Computed values

(110) facet of RhAl, Al/Rh-terminated, with adsorbed AlCl, 1.01 nm² cell by rev-vdW-DF2 (remark: not checked against measurements) -> ΔE$_{ads}$ per adsorbate (mean, 1.0 nm^-2, negative = exothermic) -3.03 eV, ΔE$_{ads}$ per adsorbate (mean, 3.0 nm^-2, negative = exothermic) -3.06 eV, ΔE$_{ads}$ per adsorbate (mean, 4.0 nm^-2, negative = exothermic) -3.05 eV, ΔE$_{ads}$ per adsorbate (mean, 4.9 nm^-2, negative = exothermic) -3.01 eV, ΔE$_{ads}$ per adsorbate (mean, 5.9 nm^-2, negative = exothermic) -2.99 eV, ΔE$_{ads}$ per adsorbate (mean, 6.9 nm^-2, negative = exothermic) -2.94 eV
adsorbed layer of 1,3-C6H8 on Ru(10$\bar{1}$5), 1.69 nm² cell, chd: 1,3-cyclohexadiene by r2SCAN+rVV10//rev-vdW-DF2 (remark: not checked against measurements; at best metastable in rev-vdW-DF2; a forced packing, past saturation) -> ΔE$_{ads}$ per adsorbate (mean, 4.1 nm^-2, negative = exothermic) -1.62 eV
overlayer of CH$_{3}$ on Si-terminated NiSi$_{2}$(111), 1.15 nm² cell by r2SCAN+rVV10//rev-vdW-DF2 (remark: not checked against measurements; the surface itself rearranges) -> ΔE$_{ads}$ per adsorbate (mean, 8.7 nm^-2, negative = exothermic) -2.28 eV, ΔE$_{ads}$ per adsorbate (mean, 9.5 nm^-2, negative = exothermic) -2.09 eV
CO adlayer/β-Mo$_{2}$N(001) (Mo/N-terminated), 1.08 nm² cell by rev-vdW-DF2 (remark: not checked against measurements; a forced packing, past saturation) -> ΔE$_{ads}$ per adsorbate (mean, 15.7 nm^-2, negative = exothermic) -0.97 eV
adlayer of PF$_{3}$ on Si-terminated IrSi(011) (axes b < a < c), 1.57 nm² cell by rev-vdW-DF2 (remark: not checked against measurements; the surface itself rearranges; at best metastable in rev-vdW-DF2; a forced packing, past saturation) -> ΔE$_{ads}$ per adsorbate (mean, 6.4 nm^-2, negative = exothermic) -0.60 eV
an adlayer of tmeda on Si-terminated CoSi2(111), 1.49 nm² cell, tmeda: tetramethylethylenediamine by optB88-vdW//rev-vdW-DF2 (remark: not checked against measurements; lies above a mixture of thinner and denser layers in rev-vdW-DF2) -> ΔE$_{ads}$ per adsorbate (mean, 2.0 nm^-2, negative = exothermic) -1.44 eV
an adlayer of NH3 on W(110), 1.14 nm² cell by rev-vdW-DF2 (remark: at best metastable in rev-vdW-DF2; the program warned about an electronic state) -> ΔE$_{ads}$ per adsorbate (mean, 8.8 nm^-2, negative = exothermic) -0.57 eV
an adlayer of CH3 on Si-terminated MnP-type RhSi(011) (axes b < a < c), 1.58 nm² cell by rev-vdW-DF2 (remark: not checked against measurements) -> ΔE$_{ads}$ per adsorbate (mean, 0.6 nm^-2, negative = exothermic) -2.63 eV, ΔE$_{ads}$ per adsorbate (mean, 2.5 nm^-2, negative = exothermic) -2.63 eV, ΔE$_{ads}$ per adsorbate (mean, 3.8 nm^-2, negative = exothermic) -2.59 eV, ΔE$_{ads}$ per adsorbate (mean, 5.1 nm^-2, negative = exothermic) -2.57 eV, ΔE$_{ads}$ per adsorbate (mean, 6.3 nm^-2, negative = exothermic) -2.39 eV, ΔE$_{ads}$ per adsorbate (mean, 7.6 nm^-2, negative = exothermic) -2.26 eV
layer of CH$_{3}$ adsorbed on the silicon-terminated (10$\bar{1}$1) face of hexagonal-phase MoSi$_{2}$, 1.07 nm² cell by rev-vdW-DF2 (remark: not checked against measurements; the surface itself rearranges) -> ΔE$_{ads}$ per adsorbate (mean, 8.4 nm^-2, negative = exothermic) -2.22 eV, ΔE$_{ads}$ per adsorbate (mean, 9.4 nm^-2, negative = exothermic) -2.13 eV, ΔE$_{ads}$ per adsorbate (mean, 11.2 nm^-2, negative = exothermic) -1.92 eV
(110) facet of CoAl, Al/Co-terminated, with adsorbed AlF, 0.91 nm² cell by rev-vdW-DF2 (remark: not checked against measurements) -> ΔE$_{ads}$ per adsorbate (mean, 13.2 nm^-2, negative = exothermic) -2.36 eV
an adlayer of CO on Mo(110), 1.12 nm² cell by rev-vdW-DF2 -> ΔE$_{ads}$ per adsorbate (mean, 12.5 nm^-2, negative = exothermic) -1.70 eV, ΔE$_{ads}$ per adsorbate (mean, 14.3 nm^-2, negative = exothermic) -1.64 eV
an adlayer of cod on Rh(211), 1.07 nm² cell, cod: 1,5-cyclooctadiene by RPBE//rev-vdW-DF2 (remark: not checked against measurements; a forced packing, past saturation) -> ΔE$_{ads}$ per adsorbate (mean, 3.7 nm^-2, negative = exothermic) 1.30 eV
AlF(ads) on Ir(211), 1.09 nm² cell by optB88-vdW//rev-vdW-DF2 (remark: not checked against measurements; lies above a mixture of thinner and denser layers in rev-vdW-DF2) -> ΔE$_{ads}$ per adsorbate (mean, 3.7 nm^-2, negative = exothermic) -3.92 eV, ΔE$_{ads}$ per adsorbate (mean, 7.3 nm^-2, negative = exothermic) -3.88 eV, ΔE$_{ads}$ per adsorbate (mean, 9.1 nm^-2, negative = exothermic) -3.80 eV
adlayer of vtms on Al-terminated θ-CuAl2(001), 1.83 nm² cell, vtms: vinyltrimethylsilane, SiC5H12 by r2SCAN+rVV10//rev-vdW-DF2 (remark: not checked against measurements; the surface itself rearranges; a forced packing, past saturation) -> ΔE$_{ads}$ per adsorbate (mean, 3.3 nm^-2, negative = exothermic) -1.35 eV, ΔE$_{ads}$ per adsorbate (mean, 3.8 nm^-2, negative = exothermic) -0.90 eV, ΔE$_{ads}$ per adsorbate (mean, 4.4 nm^-2, negative = exothermic) -0.26 eV
NO-covered N-terminated ε-TaN(10$\bar{1}$1) surface, 1.12 nm² cell by rev-vdW-DF2 (remark: not checked against measurements; the surface itself rearranges; at best metastable in rev-vdW-DF2) -> ΔE$_{ads}$ per adsorbate (mean, 6.3 nm^-2, negative = exothermic) -3.00 eV
NO(ads) on Ni(111), 0.85 nm² cell by r2SCAN+rVV10//rev-vdW-DF2 (remark: not checked against measurements; a forced packing, past saturation; its magnetic state may differ from rev-vdW-DF2's) -> ΔE$_{ads}$ per adsorbate (mean, 16.5 nm^-2, negative = exothermic) -1.85 eV
(110) facet of IrAl, Al/Ir-terminated, with adsorbed NH$_{3}$, 1.02 nm² cell by r2SCAN+rVV10//rev-vdW-DF2 (remark: not checked against measurements; at best metastable in rev-vdW-DF2) -> ΔE$_{ads}$ per adsorbate (mean, 7.8 nm^-2, negative = exothermic) -0.39 eV
(111) facet of NiSi, Ni/Si-terminated, with adsorbed NO, 1.16 nm² cell by rev-vdW-DF2 (remark: not checked against measurements) -> ΔE$_{ads}$ per adsorbate (mean, 0.9 nm^-2, negative = exothermic) -2.82 eV
(100) facet of TiN, N/Ti-terminated, with adsorbed C$_{6}$H$_{6}$, 1.34 nm² cell by r2SCAN+rVV10//rev-vdW-DF2 (remark: not checked against measurements) -> ΔE$_{ads}$ per adsorbate (mean, 0.7 nm^-2, negative = exothermic) -0.79 eV, ΔE$_{ads}$ per adsorbate (mean, 1.5 nm^-2, negative = exothermic) -0.80 eV, ΔE$_{ads}$ per adsorbate (mean, 2.2 nm^-2, negative = exothermic) -0.81 eV, ΔE$_{ads}$ per adsorbate (mean, 3.0 nm^-2, negative = exothermic) -0.74 eV, ΔE$_{ads}$ per adsorbate (mean, 4.5 nm^-2, negative = exothermic) -0.58 eV
an adlayer of C6H6 on Si/Ti-terminated C54-TiSi2(131) (axes a < b < c), 1.11 nm² cell by optB88-vdW//rev-vdW-DF2 (remark: not checked against measurements; a forced packing, past saturation) -> ΔE$_{ads}$ per adsorbate (mean, 3.6 nm^-2, negative = exothermic) -0.59 eV
layer of adsorbed NO on Si-terminated ZrSi$_{2}$(021) (lattice parameters c < a < b), 0.92 nm² cell by optB88-vdW//rev-vdW-DF2 (remark: not checked against measurements; the surface itself rearranges; at best metastable in rev-vdW-DF2; lies above a mixture of thinner and denser layers in rev-vdW-DF2) -> ΔE$_{ads}$ per adsorbate (mean, 4.4 nm^-2, negative = exothermic) -2.58 eV, ΔE$_{ads}$ per adsorbate (mean, 6.6 nm^-2, negative = exothermic) -2.48 eV
(110) facet of NiAl, Al/Ni-terminated, with adsorbed AlF, 0.94 nm² cell by r2SCAN+rVV10//rev-vdW-DF2 (remark: not checked against measurements; the surface itself rearranges) -> ΔE$_{ads}$ per adsorbate (mean, 12.8 nm^-2, negative = exothermic) -2.74 eV
NO on Ni-terminated delta-Ni$_{2}$Si(100), cell setting b < a < c, 1.05 nm² cell by optB88-vdW//rev-vdW-DF2 (remark: not checked against measurements) -> ΔE$_{ads}$ per adsorbate (mean, 1.0 nm^-2, negative = exothermic) -2.08 eV, ΔE$_{ads}$ per adsorbate (mean, 3.8 nm^-2, negative = exothermic) -2.12 eV, ΔE$_{ads}$ per adsorbate (mean, 4.8 nm^-2, negative = exothermic) -2.03 eV, ΔE$_{ads}$ per adsorbate (mean, 5.7 nm^-2, negative = exothermic) -1.94 eV, ΔE$_{ads}$ per adsorbate (mean, 7.6 nm^-2, negative = exothermic) -1.84 eV, ΔE$_{ads}$ per adsorbate (mean, 9.6 nm^-2, negative = exothermic) -1.71 eV
an adlayer of CH3 on Al-terminated γ-TiAl(110), 1.37 nm² cell by rev-vdW-DF2 (remark: not checked against measurements; the surface itself rearranges; at best metastable in rev-vdW-DF2; lies above a mixture of thinner and denser layers in rev-vdW-DF2; may be far too high, as forms that rebuild the surface were set aside) -> ΔE$_{ads}$ per adsorbate (mean, 13.9 nm^-2, negative = exothermic) -1.46 eV
NO on Si-terminated t-WSi$_{2}$(112), 1.24 nm² cell by optB88-vdW//rev-vdW-DF2 (remark: not checked against measurements; the surface itself rearranges) -> ΔE$_{ads}$ per adsorbate (mean, 3.2 nm^-2, negative = exothermic) -2.92 eV, ΔE$_{ads}$ per adsorbate (mean, 4.8 nm^-2, negative = exothermic) -2.92 eV
(100) facet of CoSi, Co/Si-terminated, with adsorbed CH$_{3}$, 1.17 nm² cell by rev-vdW-DF2 (remark: not checked against measurements; the surface itself rearranges; at best metastable in rev-vdW-DF2) -> ΔE$_{ads}$ per adsorbate (mean, 13.7 nm^-2, negative = exothermic) -1.08 eV
(100) facet of HfN, Hf/N-terminated, with adsorbed CH$_{3}$, 1.03 nm² cell by RPBE//rev-vdW-DF2 (remark: not checked against measurements) -> ΔE$_{ads}$ per adsorbate (mean, 1.0 nm^-2, negative = exothermic) -2.18 eV, ΔE$_{ads}$ per adsorbate (mean, 2.9 nm^-2, negative = exothermic) -2.15 eV, ΔE$_{ads}$ per adsorbate (mean, 4.9 nm^-2, negative = exothermic) -2.12 eV, ΔE$_{ads}$ per adsorbate (mean, 5.8 nm^-2, negative = exothermic) -2.01 eV, ΔE$_{ads}$ per adsorbate (mean, 7.8 nm^-2, negative = exothermic) -1.82 eV, ΔE$_{ads}$ per adsorbate (mean, 8.8 nm^-2, negative = exothermic) -1.70 eV
overlayer of CO on Al-terminated Al$_{3}$Ti(110), 1.4 nm² cell by r2SCAN+rVV10//rev-vdW-DF2 (remark: not checked against measurements; the surface itself rearranges; at best metastable in rev-vdW-DF2; a forced packing, past saturation) -> ΔE$_{ads}$ per adsorbate (mean, 15.0 nm^-2, negative = exothermic) -0.69 eV
overlayer of PF$_{3}$ on Si-terminated Mo$_{5}$Si$_{3}$(110), 1.01 nm² cell by RPBE//rev-vdW-DF2 (remark: not checked against measurements) -> ΔE$_{ads}$ per adsorbate (mean, 1.0 nm^-2, negative = exothermic) -0.61 eV, ΔE$_{ads}$ per adsorbate (mean, 2.0 nm^-2, negative = exothermic) -0.59 eV, ΔE$_{ads}$ per adsorbate (mean, 3.0 nm^-2, negative = exothermic) -0.55 eV, ΔE$_{ads}$ per adsorbate (mean, 4.0 nm^-2, negative = exothermic) -0.30 eV
an adlayer of NO on Si-terminated HfSi(210) (axes b < c < a), 1.07 nm² cell by r2SCAN+rVV10//rev-vdW-DF2 (remark: not checked against measurements; at best metastable in rev-vdW-DF2; lies above a mixture of thinner and denser layers in rev-vdW-DF2; may be too high, as it was run without spin) -> ΔE$_{ads}$ per adsorbate (mean, 6.5 nm^-2, negative = exothermic) -2.78 eV